Computed values

formula  space group  case  method  remark  result
zircon-type HfSiO4(110) on tetragonal AgLaOS(001)  -  -  r²SCAN+rVV10 with HSE06 band edges  -  valence offset (film less substrate) -4.87 eV; conduction offset (film less substrate) 0.0220 eV
Fe8Co2Ga  C2/m  (51-1) surface  r²SCAN  -  surface energy 2.36 J/m²
I-42d ZnSnSb2(100) on Imma Zn2SnO4(001) [spinel (100)]  -  -  r²SCAN+rVV10 with HSE06 band edges  -  valence offset (film less substrate) 2.77 eV; conduction offset (film less substrate) 0.320 eV
P63/mmc Tl(10-10) on P212121 Ag2GeO3(010)  -  -  r²SCAN+rVV10 with HSE06 band edges  this method failed a lab check: a barrier's change between two metals on one substrate  electron barrier -0.146 eV; hole barrier 1.38 eV